Computed values

PBEsol gives Ta at the Σ19 (116)[1-10] symmetric tilt grain boundary in bcc Mo (A = 0.61 nm² per solute) (remark: only its sign in r2SCAN was checked against measurements) a Rice-Wang change in cleavage work per impurity atom (negative when embrittling), impurity left in place on cleavage of 0.40 eV.